DFT results

[r2SCAN] Sc5Sb4Se in Immm, orthorhombic: density = 5.37 g/cm³, energy above competing phases = 10 meV/atom, cohesive energy = 4.54 eV/atom, states at Fermi level = 0.26 per eV per atom
[r2SCANh] AgCrO4 in P-1: calculated band gap = 1.49 eV
[r2SCAN] CsNaHfTe3 in C2/c, monoclinic: energy of formation = -1.15 eV/atom
[the bands' velocities (r2SCAN, with PBEsol's spin-orbit correction)] ScZr2Sb in Cmcm: plasma energy in r2SCAN, with any correction for spin-orbit coupling = 2.62 eV